Simulation summary

| compound | space group | case | functional | local spin population from Voronoi analysis [electrons] |
|---|---|---|---|---|
| diamond cubic Si | Fd-3m | Pd on Si's site, charge +1, spin 1/2, about C3v symmetry, nucleus: Si with 4 Si at 2.34 to 2.37 Å, 6.1 Å from the atom with the most spin, mean of 3 alike | r2SCAN on HSE06 geometries | 0.032 |